Computed values

Compound & Space group & Case & Theory & Remark & Result \\
\hline
Cu1 Mn2 Rh9 & P4/mmm, no. 123 & - & DFT-r2SCAN & - & average DOS within approximately ±0.4 eV of the Fermi level 1.239 states/eV per atom; spin polarization near the Fermi level 33.20 %; largest local spin magnetic moment μ$_{spin}$ 3.812 μ_B \\
Mg4Pt2Ga3 & C2/m & (100) surface, 13.6 Å film & DFT-PBEsol & - & surface energy γ 1.0 J m-2 \\
Ag2 F8 Ga1 Ni1 & Cmmm, no. 65 & - & SevenNet-0 (machine-learned potential) & - & frequency of the lowest Γ-point optical mode (negative values denote imaginary frequencies) 21.54 1/cm \\
Ga4 V2 Zr1 & I4/mmm, no. 139 & (101) facet, 4.0 Å thick & DFT-r2SCAN & - & calculated energy band gap 0.0 eV \\
Co4 Ga3 Hf2 & C2/m, no. 12 & (010) facet, 6.4 Å thick & TASK & doubtful & WF 3.9 eV \\
SrCuZnGe2 & P4/nmm & - & DFT (LDA) & - & calculated energy band gap 0.0 eV \\
Pt1 Sn6 Sr2 & P$\bar{3}$m1, no. 164 & (0001) facet, 6.0 Å thick & r2SCAN+SOC & doubtful: it includes the strain energy of another functional's geometry & surface energy γ 0.6 J m-2 \\
Hf2 Ir5 Pt1 & Pbam, no. 55 & neutral vacancy on the Ir sublattice (V$_{Ir}$) (site 3 of 3), 32-atom simulation cell, with respect to the elemental phases & DFT-PBEsol & - & formation energy E$_{f}$ 3.0 eV \\